Simulation summary

At the DD-PBE0 on HSE06 geometries level, the oxygen interstitial adjacent to magnesium on the silicon site in 4H-SiC (#186) (4H polytype, charge +1, spin 1/2, on the quasi-cubic site of Si, about C1 symmetry, nucleus: Si with 4 C at 1.86 to 1.88 Å, 1.86 Å from the atom with the most spin, the lower in isotropic coupling's size of 2 such) (remark: the isotropic part lacks core polarization) shows an A_iso(²⁹Si) of 25.1 MHz and a silicon-29 dipolar hyperfine coupling constant (A∥ − A_iso)/2 of 0.50 MHz.